We ran RPBE//rev-vdW-DF2 on the dissociation of adsorbed CH₂C(O)CHCCH into adsorbed CH₂CCHCCH and O on Mo(110) (remark: not checked against measurements) and found that its ΔEr (each adsorbed species calculated separately) is -1.28 eV.
We ran RPBE//rev-vdW-DF2 on the reaction CCHCHO* + O* → CCHCO* + OH* on Cu(111) (remark: not checked against measurements) and found that its ΔEr (each adsorbed species calculated separately) is 0.06 eV.
When the dissociation of adsorbed CH₂NCH into adsorbed CHNCH and H on Ir(111) is calculated with r2SCAN+rVV10//rev-vdW-DF2 (remark: not checked against measurements), the ΔEr (each adsorbed species calculated separately) is 0.22 eV.
When the reaction MoF6 → MoF5* + F* at a full inhibitor layer of (dimethylamino)trimethylsilane (bound by SiMe3(NMe2) + H* → SiC3H9* + C2H7N; 2.8 per nm²), less one molecule per cell, on OH-terminated amorphous SiO₂ (4.1 OH nm⁻²) (1.45 nm² supercell) is calculated with HSE06-D3(BJ)//r2SCAN+rVV10 (remark: not checked against measurements; one patch of a glass that a learned potential made; the slab has a lower form), the reaction energy to the adsorbed products, relative to the separated reactants is -0.66 eV.
We ran r2SCAN+rVV10//rev-vdW-DF2 on decomposition of adsorbed Ru(CH₂CHCHCH₂)(CO)₂ to adsorbed Ru(CO)₂ and adsorbed CH₂CHCHCH₂ on the Ru(0001) surface (remark: this method puts whole depositions too far uphill) and found that its ΔEr (each adsorbed species calculated separately) is -0.52 eV.
When the reaction Sc(CH3)I2* → ScI2* + CH3* on Al/Sc-terminated Al3Sc(111) is calculated with r2SCAN+rVV10//rev-vdW-DF2 (remark: this method puts whole depositions too far uphill), the ΔEr (each adsorbed species calculated separately) is 0.16 eV.
When the splitting of surface-bound SiHCl into surface-bound SiH and one chlorine adatom on the molybdenum/silicon-terminated (110) face of tetragonal MoSi₂ is calculated with rev-vdW-DF2 (remark: not checked against measurements), the ΔEr (each adsorbed species calculated separately) is -0.32 eV.
We ran rev-vdW-DF2 on the reaction Rh(CH2CHCH2)* + O* → Rh(CH2CHCH)* + OH* on Rh(211) (remark: this method puts whole depositions too far uphill) and found that its ΔEr (each adsorbed species calculated separately) is -0.14 eV.
When the reaction PhSH → SPh* + H* (by S-H scission; PhSH = benzenethiol) on clean W(110) (1.13 nm² supercell) is calculated with RPBE//r2SCAN+rVV10 (remark: not checked against measurements), the reaction energy to the adsorbed products, relative to the separated reactants is -3.17 eV.
When the reaction SiMe3Cl → SiMe3* + Cl* (SiMe3Cl = chlorotrimethylsilane) on OH-terminated amorphous HfO₂ (6.7 OH nm⁻²) (1.19 nm² supercell) is calculated with ωB97M-V//r2SCAN+rVV10 (remark: not checked against measurements; one patch of a glass that a learned potential made), the ΔE_rxn (separated reactants → adsorbed products, surface annealed) is -1.65 eV.
We ran r2SCAN on r2SCAN+rVV10 geometries on the reaction Si-CH3 + NH3 → Si-NH2 + CH4 of one molecule with one Si-CH3 bond in organosilica glass (SiCOH) with Si:CH3 = 3:2 (model composition Si₂₇C₁₈O₄₅H₅₄) (lowest-lying among such bonds considered) (remark: the same calculation in r2SCAN+rVV10 missed its lab check on reaction energies; the glass is a bond-switching model) and found that its energy of reaction (referenced to the free gas and pristine glass, with the byproduct desorbed to the gas phase, negative when favorable) is -0.85 eV.
We ran optB88-vdW//rev-vdW-DF2 on the Ti(CH₃)Cl₃* + AlI₂* ⟶ Ti(CH₃)Cl₂* + AlClI₂* step at the Al-terminated γ-TiAl (110) slab (remark: this method puts whole depositions too far uphill) and found that its ΔEr (each adsorbed species calculated separately) is 0.39 eV.